DFT results

rVV10 gives ZnSnMg2O4 (Pmm2) a lattice constant a of 4.174 Å, a lattice constant b of 6.971 Å, a lattice constant c of 3.420 Å, a density of 4.951 g/cm³ and a mean distance to the nearest neighbour of 2.095 Å. PET-OMat-S (machine-learned potential) gives AlRuMg (Pmmm) a bulk modulus of 93 GPa. HSE06 hybrid DFT gives In4HgP4Se (R3m) an energy of formation of -0.3 eV/atom. DFT-LDA predicts that Zr3N2O3 (Cmcm) (remark: doubtful: it includes the strain energy of another functional's geometry) has an energy of formation of -3.0 eV/atom.